Task: estimate the HSE06 (partly with r2SCAN force constants) + T-matrix and Boltzmann transport result for aluminum replacing indium in zinc-blende indium arsenide (charge state q = 0) (remark: the same calculation in r2SCAN missed its lab check).
Answer: κph (T = 300 K, n_def = 1 × 10¹⁷ cm⁻³) 27.2 W m⁻¹ K⁻¹, κL at room temperature with 1 × 10¹⁸ defects/cm³ 27.2 W m⁻¹ K⁻¹, phonon contribution to the thermal conductivity at room temperature with 1 × 10¹⁹ defects per cm³ 26.3 W m⁻¹ K⁻¹, lattice thermal conductivity at room temperature for a defect concentration of 1 × 10²⁰ cm⁻³ 20.9 W m⁻¹ K⁻¹ and lattice thermal conductivity κL (300 K, 1e21 defects/cm³) 10.1 W m⁻¹ K⁻¹

Q: What does PBEsol (partly with r2SCAN force constants) + T-matrix and Boltzmann transport give for gold on a lattice site in diamond (carbon) (charge-neutral, N↑ − N↓ = 3) (remark: the same calculation in r2SCAN missed its lab check; leaves out scattering by the defect's spin or reorientation; from a small supercell, whose images affect the defect strongly)?
A: The κph (T = 300 K, n_def = 1 × 10¹⁷ cm⁻³) is 2280 W m⁻¹ K⁻¹, the κL at room temperature with 1 × 10¹⁸ defects/cm³ is 2130 W m⁻¹ K⁻¹, the phonon contribution to the thermal conductivity at room temperature with 1 × 10¹⁹ defects per cm³ is 1450 W m⁻¹ K⁻¹ and the lattice thermal conductivity at room temperature for a defect concentration of 1 × 10²⁰ cm⁻³ is 458 W m⁻¹ K⁻¹.

Task: estimate the PBEsol (partly with r2SCAN force constants) + T-matrix and Boltzmann transport result for the tungsten interstitial in 4H-silicon carbide (4H, charge q = 0, n_def = 1 × 10²⁰ cm⁻³) (remark: the same calculation in r2SCAN missed its lab check; from a small supercell, whose images affect the defect strongly; the force constants are rough).
Answer: κL (⊥ c, 300 K) 97.3 W m⁻¹ K⁻¹ and κL ∥ c at room temperature 94.0 W m⁻¹ K⁻¹

Q: What does PBEsol (partly with r2SCAN force constants) + T-matrix and Boltzmann transport give for hydrogen replacing phosphorus in zinc-blende gallium phosphide (defect charge +2, H in a relaxed off-site position, scattering by free carriers excluded, 1e20 defects per cm³) (remark: the same calculation in r2SCAN missed its lab check on dopants that give free carriers; rough, as an atom is too loosely held to be harmonic)?
A: The κ_lat at room temperature with the defects modeled as pure mass disorder is 83.8 W m⁻¹ K⁻¹.

Task: estimate the HSE06 (partly with r2SCAN force constants) + T-matrix and Boltzmann transport result for tungsten replacing tin in rutile tin dioxide (space group P4_2/mnm) (q = +2, defect density 1×10²⁰ cm⁻³, without phonon-carrier scattering, orientational average) (remark: the same calculation in r2SCAN missed its lab check on dopants that give free carriers; the defect's scattering is probably a little low; the change in the bonds probably reaches beyond the atoms calculated).
Answer: κ_lat at room temperature with the defect modeled as a pure force-constant perturbation 35.4 W m⁻¹ K⁻¹

Q: What does HSE06 (partly with r2SCAN force constants) + T-matrix and Boltzmann transport give for cobalt replacing indium in ZnInGaO4 (indium gallium zinc oxide) (space group R3m) (ordered structural model, uncharged defect, orientation-averaged) (remark: the same calculation in r2SCAN missed its lab check; the real, disordered material conducts heat much less well)?
A: The κph (T = 300 K, n_def = 1 × 10¹⁷ cm⁻³) is 25.4 W m⁻¹ K⁻¹, the κL at room temperature with 1 × 10¹⁸ defects/cm³ is 25.4 W m⁻¹ K⁻¹, the phonon contribution to the thermal conductivity at room temperature with 1 × 10¹⁹ defects per cm³ is 25.2 W m⁻¹ K⁻¹, the lattice thermal conductivity at room temperature for a defect concentration of 1 × 10²⁰ cm⁻³ is 23.7 W m⁻¹ K⁻¹ and the lattice thermal conductivity κL (300 K, 1e21 defects/cm³) is 17.1 W m⁻¹ K⁻¹.

Task: estimate the r2SCAN + T-matrix and Boltzmann transport result for iridium on a lattice site in diamond cubic silicon (space group Fd-3m) (charge state +1, free-carrier scattering neglected) (remark: this method missed its lab check on dopants that give free carriers; rough, as it's largely extrapolated to long waves).
Answer: lattice thermal conductivity κL (300 K, 1e21 defects/cm³) 16.3 W m⁻¹ K⁻¹

Task: estimate the r2SCAN + T-matrix and Boltzmann transport result for Li on Al's site in zinc-blende AlAs (space group F-43m) (charge -2, no free-carrier scattering, 1e20 defects/cm³) (remark: this method missed its lab check on dopants that give free carriers; the change in the bonds probably reaches beyond the atoms calculated).
Answer: κ_lat at room temperature with the defects modeled as pure mass disorder 86.5 W m⁻¹ K⁻¹

Q: What does r2SCAN + T-matrix and Boltzmann transport give for the fluorine interstitial in monoclinic gallium oxide (q = -1, defect density 1×10²⁰ cm⁻³, without phonon-carrier scattering, orientational average) (remark: this method missed its lab check on dopants that give free carriers; the defect's scattering is probably a little low)?
A: The lattice contribution to thermal conductivity at room temperature including boundary scattering with Lb = 20 nm is 5.39 W m⁻¹ K⁻¹, the lattice contribution to thermal conductivity at room temperature including boundary scattering with Lb = 100 nm is 8.62 W m⁻¹ K⁻¹ and the lattice contribution to thermal conductivity at room temperature including boundary scattering with Lb = 1000 nm is 13.2 W m⁻¹ K⁻¹.

Task: estimate the HSE06 (partly with r2SCAN force constants) + T-matrix and Boltzmann transport result for barium replacing gallium in wurtzite gallium nitride (charge state -1, free-carrier scattering neglected, directionally averaged) (remark: the same calculation in r2SCAN missed its lab check on dopants that give free carriers; the defect's scattering is probably a little low; rough, as it's largely extrapolated to long waves; from a small supercell, whose images affect the defect strongly).
Answer: lattice thermal conductivity κL (300 K, 1e21 defects/cm³) 25.4 W m⁻¹ K⁻¹

Q: What does r2SCAN + T-matrix and Boltzmann transport give for La on In's site in bixbyite In2O3 (space group Ia-3) (C2-symmetric In site, neutral) (remark: this method missed its lab check)?
A: The κph (T = 300 K, n_def = 1 × 10¹⁷ cm⁻³) is 13.4 W m⁻¹ K⁻¹, the κL at room temperature with 1 × 10¹⁸ defects/cm³ is 13.4 W m⁻¹ K⁻¹, the phonon contribution to the thermal conductivity at room temperature with 1 × 10¹⁹ defects per cm³ is 13.2 W m⁻¹ K⁻¹, the lattice thermal conductivity at room temperature for a defect concentration of 1 × 10²⁰ cm⁻³ is 11.8 W m⁻¹ K⁻¹ and the lattice thermal conductivity κL (300 K, 1e21 defects/cm³) is 7.91 W m⁻¹ K⁻¹.

Q: What does PBEsol (partly with r2SCAN force constants) + T-matrix and Boltzmann transport give for B on Be's site in wurtzite BeO (space group P63mc) (charge -1, B relaxed off the site, no free-carrier scattering, 1e20 defects/cm³, averaged over directions) (remark: the same calculation in r2SCAN missed its lab check on dopants that give free carriers; the defect's scattering is probably a little low)?
A: The lattice contribution to thermal conductivity at room temperature including boundary scattering with Lb = 20 nm is 39.6 W m⁻¹ K⁻¹, the lattice contribution to thermal conductivity at room temperature including boundary scattering with Lb = 100 nm is 75.7 W m⁻¹ K⁻¹ and the lattice contribution to thermal conductivity at room temperature including boundary scattering with Lb = 1000 nm is 112 W m⁻¹ K⁻¹.